PtSnS4 in P-3m1 (at 2 GPa) was studied in PBEsol on HSE06 bands with spin–orbit coupling (remark: doubtful), where its 300 K hole mobility along the crystallographic c axis equals 51.68 cm²/Vs.
SiGe in P-6m2 was studied in PBEsol on HSE06 bands with spin–orbit coupling, where its 300 K hole mobility along the crystallographic c axis equals 2043 cm²/Vs and its out-of-plane hole mobility at room temperature (normal to the strain plane) equals 2043 cm²/Vs.
GeSi2 in P-3m1 was studied in PBEsol on HSE06 bands with spin–orbit coupling, where its 300 K hole mobility along the crystallographic c axis equals 982.8 cm²/Vs and its out-of-plane hole mobility at room temperature (normal to the strain plane) equals 982.8 cm²/Vs.
GaAl2BN4 in I-4 (at 3 GPa) was studied in PBEsol on HSE06 bands with spin–orbit coupling (remark: doubtful), where its 300 K hole mobility along the crystallographic c axis equals 80.66 cm²/Vs.
Within PBEsol on HSE06 bands with spin–orbit coupling, AlSiCN in P3m1 (remark: doubtful) is found to have a 300 K hole mobility along the crystallographic c axis of 22.42 cm²/Vs.